the reaction Al(dmap)(CH3)2* → Al(CH3)2* + dmap* on Ni(111) (dmap: 1-dimethylamino-2-propoxide) was studied in harmonic transition-state theory on optB88-vdW//rev-vdW-DF2 (remark: the same calculation in rev-vdW-DF2 missed its lab check on barriers; only an estimate, as no saddle converged; further bonds break past the saddle), where its log10 k_b (s⁻¹ per site, unit coverages) at 300 °C equals 2.2 and its log10 γ at 300 °C, γ = reaction probability per gas-surface collision equals -4.6.
Si₃H₈* ⟶ SiH₃SiH₂SiH₂* + H* on a 5.1 nm⁻² F-precovered, Si-terminated IrSi(011) surface (b < a < c) (1.57 nm² cell) was studied in harmonic transition-state theory on r2SCAN+rVV10//rev-vdW-DF2 (remark: the same calculation in rev-vdW-DF2 missed its lab check on clean surfaces' barriers), where its log10 k_b (s⁻¹ per site, unit coverages) at 300 °C equals -3.9.
N₂(ads) → 2 N(ads) on Ir(111) covered with 7.8 NH nm⁻² (1.03 nm² cell) was studied in harmonic transition-state theory on r2SCAN+rVV10//rev-vdW-DF2 (remark: the same calculation in rev-vdW-DF2 missed its lab check on clean surfaces' barriers; the layer has a lower arrangement that the search missed; the layer rearranges into a higher form than its reference, and a lower one may exist), where its log10 k_b (s⁻¹ per site, unit coverages) at 300 °C equals -4.5 and its log10(reaction probability per collision from the gas) at 300 °C, site blocking by the layer ignored equals -30.4.
Within harmonic transition-state theory on r2SCAN+rVV10//rev-vdW-DF2, Si₂H₆* → SiH₃SiH₂* + H* on the Ni-terminated (100) surface of δ-Ni₂Si (b < a < c setting) with 2.9 PF₃/nm² preadsorbed (1.05 nm² cell) (remark: the same calculation in rev-vdW-DF2 missed its lab check on clean surfaces' barriers; the layer rearranges into a higher form than its reference, and a lower one may exist) is found to have a log10 k_b (s⁻¹ per site, unit coverages) at 300 °C of 11.3 and a log10(reaction probability per collision from the gas) at 300 °C, site blocking by the layer ignored of 0.0.
Within harmonic transition-state theory on RPBE//rev-vdW-DF2, the reaction Co(acac)3* → Co(acac)2* + acac* on Si-terminated CoSi2(111) precovered with 4.0 Si per nm² (1.49 nm² cell, acac: acetylacetonate) (remark: the surface itself rearranges; DFT didn't follow the whole path) is found to have a log10 k_b (s⁻¹ per site, unit coverages) at 300 °C of 3.9.
Within harmonic transition-state theory on rev-vdW-DF2, the reaction CHC* → C2* + H* on Ru(0001) precovered with 11.8 F per nm² (1.02 nm² cell) (remark: this method missed its lab check on clean surfaces' barriers; the layer rearranges into a higher form than its reference, and a lower one may exist) is found to have a log10 k_b (s⁻¹ per site, unit coverages) at 300 °C of 8.1.
Within harmonic transition-state theory on r2SCAN+rVV10//rev-vdW-DF2, SiH₃Cl* ⟶ SiH₂Cl* + H* on a 6.3 nm⁻² Cl-precovered, Si-terminated PtSi(011) surface (b < a < c) (1.58 nm² cell) (remark: the same calculation in rev-vdW-DF2 missed its lab check on clean surfaces' barriers; the surface itself rearranges) is found to have a log10 k_b (s⁻¹ per site, unit coverages) at 300 °C of 5.9.
the reaction Al(CH3)3Cl* → Al(CH3)3* + Cl* on W(110) was studied in harmonic transition-state theory on rev-vdW-DF2 (remark: this method missed its lab check on barriers; only an estimate, as no saddle converged; further bonds break past the saddle), where its log10 k_b (s⁻¹ per site, unit coverages) at 300 °C equals 11.4.
Within harmonic transition-state theory on r2SCAN+rVV10//rev-vdW-DF2, the reaction AlH(CH3)2* → Al(CH3)2* + H* on Al/Ni-terminated NiAl(110) precovered with 22.4 Ni per nm² (0.94 nm² cell) (remark: the same calculation in rev-vdW-DF2 missed its lab check on clean surfaces' barriers; may include the slab's own magnetism; an adsorbed state may be short-lived) is found to have a log10 k_b (s⁻¹ per site, unit coverages) at 300 °C of 9.4.
Within harmonic transition-state theory on optB88-vdW//rev-vdW-DF2, SiI₃CH₃* → CH₃* + SiI₃* on the Si-terminated (10-11) surface of hexagonal MoSi₂ (remark: the same calculation in rev-vdW-DF2 missed its lab check on barriers; the surface itself rearranges; an adsorbate has partly split) is found to have a log10 k_b (s⁻¹ per site, unit coverages) at 300 °C of -7.7.
Within harmonic transition-state theory on rev-vdW-DF2, the elementary step SiH₃Cl* → SiH₃* + Cl* on CoSi(100) (Co/Si termination) precovered with 1.9 ethylcyclopentadienyl (EtCp) per nm² (1.56 nm² cell) (remark: this method missed its lab check on clean surfaces' barriers) is found to have a log10 k_b (s⁻¹ per site, unit coverages) at 300 °C of 7.5 and a log10(reaction probability per collision from the gas) at 300 °C, site blocking by the layer ignored of 0.0.
Within harmonic transition-state theory on rev-vdW-DF2, the elementary step Rh(CH₂CHCH₂)(CO)₂* + O* → Rh(CO)₂* + CH₂CHCH₂O* on Rh(111) (remark: this method missed its lab check on barriers; a ligand is bound by another atom than usual; the saddle is only one stage's, and another may be higher; DFT didn't follow the whole path) is found to have a log10 k_b (s⁻¹ per site, unit coverages) at 300 °C of 4.6.